We ran hybrid DFT (HSE06) on the (1 1 0) surface plane of tetragonal Sc3BC3 (space group P4/mmm) (4.7 Å thick layer) (remark: doubtful: it includes the strain energy of another functional's geometry) and found that its surface energy σ is 1.20 J m-2.
When the (0 1 0) surface plane of monoclinic Fe3Pt2Ni intermetallic (space group C2/m) (7.9 Å thick layer) is calculated with hybrid DFT (HSE06) (remark: doubtful: it includes the strain energy of another functional's geometry), the surface energy σ is 1.97 J m-2.
When the (11-20) surface plane of trigonal rubidium tin indium chloride (RbSnInCl6) (space group P312) (7.0 Å thick layer) is calculated with hybrid DFT (HSE06), the surface energy σ is 0.04 J m-2.
When the (1 0 1) surface plane of tetragonal Tl2SeCl2Br4 (space group I4/m) (17.4 Å thick layer) is calculated with DFT-PBEsol, the surface energy σ is 0.04 J m-2.
When the (1 0 0) surface plane of monoclinic Y5CS5 (space group C2/m) (11.5 Å thick layer) is calculated with PET-OMat-S (machine-learned potential), the surface energy σ is 1.20 J m-2.
When the (11-20) surface plane of trigonal Ir2CoAl intermetallic (space group P3m1) (4.1 Å thick layer) is calculated with DFT-PBEsol, the surface energy σ is 2.68 J m-2.
We ran DFT (r2SCAN) on the (1 0 0) surface plane of tetragonal francium silver gold chloride (Fr2AgAuCl6) (space group I4/mmm) (14.5 Å thick layer) and found that its surface energy σ is 0.16 J m-2.
We ran HISS+SOC on the (0 0 1) surface plane of monoclinic Ta2RuPt intermetallic (space group C2/m) (14.5 Å thick layer) (remark: doubtful: it includes the strain energy of another functional's geometry) and found that its surface energy σ is 2.51 J m-2.
When the (110) surface of MnRuCoSi (space group F-43m) (4.0 Å film) is calculated with DFT (r2SCAN) (remark: doubtful: it includes the strain energy of another functional's geometry), the surface energy σ is 2.23 J m-2.
We ran r²SCAN+rVV10 on the (1 0 0) surface plane of tetragonal strontium iridium cobalt boride (SrIrCoB2) (space group I-4m2) (5.6 Å thick layer) and found that its surface energy σ is 2.27 J m-2.
When the (1 1 1) surface plane of cubic yttrium aluminum carbide (Y6Al2C) (space group Fm-3m) (16.6 Å thick layer) is calculated with PET-OMat-S (machine-learned potential), the surface energy σ is 0.85 J m-2.
We ran DFT (r2SCAN) on the (10-10) surface plane of trigonal Ta2Nb intermetallic (space group P-3m1) (16.1 Å thick layer) and found that its surface energy σ is 2.90 J m-2.
When the (1 0 0) surface plane of orthorhombic cobalt aluminum boride (Co3Al2B2) (space group Cmmm) (4.4 Å thick layer) is calculated with BEEF-vdW (remark: doubtful: it includes the strain energy of another functional's geometry), the surface energy σ is 2.84 J m-2.
We ran MEAM (force field) on the (11-20) surface plane of rhombohedral Pt3Ni4 intermetallic (space group R3m) (4.0 Å thick layer) and found that its surface energy σ is 1.90 J m-2.
We ran DFT-PBEsol on the (0 1 0) surface plane of orthorhombic palladium selenide (Pd2Se3) (space group Pbcn) (13.0 Å thick layer) and found that its surface energy σ is 0.68 J m-2.
When the (0 0 1) surface plane of cubic TiAl12 intermetallic (space group Im-3) (7.6 Å thick layer) is calculated with DFT (LDA) (remark: doubtful: it includes the strain energy of another functional's geometry), the surface energy σ is 1.14 J m-2.
We ran rev-vdW-DF2 on the (11-20) surface of TaNb2WC4 (space group R3m) (4.7 Å film) (remark: doubtful: it includes the strain energy of another functional's geometry) and found that its surface energy σ is 3.43 J m-2.
When the (010) surface of SnZrS3 (space group Pnma) (5.5 Å film) is calculated with DFT-PBEsol, the surface energy σ is 0.64 J m-2.
We ran PET-OMat-S (machine-learned potential) on the (0 1 0) surface plane of monoclinic CoPS (space group P21/c) (10.7 Å thick layer) and found that its surface energy σ is 1.19 J m-2.
When the (11-20) surface plane of wurtsalt ZnZrN2 (4.9 Å thick layer) is calculated with DFT (r2SCAN), the surface energy σ is 1.69 J m-2.
We ran DFT (r2SCAN) on the (100) surface of BaIrGe (space group P4/nmm) (6.3 Å film) and found that its surface energy σ is 0.79 J m-2.
We ran DFT (r2SCAN) on the (11-20) surface plane of hexagonal Sc4SnC2Se (space group P-6m2) (6.8 Å thick layer) and found that its surface energy σ is 1.43 J m-2.
We ran hybrid DFT (HSE06) on the (0 1 0) surface plane of orthorhombic rubidium silver tantalum sulfide (Rb2AgTaS4) (space group Fddd) (10.1 Å thick layer) and found that its surface energy σ is 0.21 J m-2.
When the (0 0 1) surface plane of monoclinic lutetium bismuth oxide (LuBiO4) (space group P2/c) (5.4 Å thick layer) is calculated with SevenNet-l3i5 (machine-learned potential) (remark: doubtful), the surface energy σ is 0.86 J m-2.